DFT results

| compound | method | remark | result |
|---|---|---|---|
| orthorhombic perovskite NaMgF3 (001)/orthorhombic Si2N2O (110) interface | r2SCAN+rVV10 | - | ideal work of separation (W_sep) 1.06 J/m^2; shortest nearest-neighbour distance across the interface 1.66 Å; interface dipole Δ -0.99 eV |
| hexagonal NbSi2 (0001)/cubic ErSb (100) interface | r2SCAN+rVV10 | - | ideal work of separation (W_sep) 2.05 J/m^2; shortest nearest-neighbour distance across the interface 2.75 Å; contact potential V_c 0.05 eV |
| 1T-PtTe2 (0001)/rhombohedral AlF3 (01-12) interface | r2SCAN+rVV10 | this method failed a lab check: work of separation | ideal work of separation (W_sep) 0.24 J/m^2 |
| tetragonal ZnCN2 (110)/orthorhombic ZnSb (010) interface | r2SCAN+rVV10 | - | ideal work of separation (W_sep) 0.43 J/m^2; shortest nearest-neighbour distance across the interface 2.04 Å; interface dipole Δ 0.36 eV |